crystal  space group  method  orbital-resolved DOS at EF for Sc 3d (eV⁻¹ per Sc atom)  orbital-resolved DOS at EF for Hf 5d (eV⁻¹ per Hf atom)  orbital-resolved DOS at EF for Te 5s (eV⁻¹ per Te atom)  orbital-resolved DOS at EF for Te 5p (eV⁻¹ per Te atom)
monoclinic potassium scandium hafnium telluride K3Sc2HfTe6  C2/m  r²SCAN+rVV10  1.24  1.80  0.005  0.070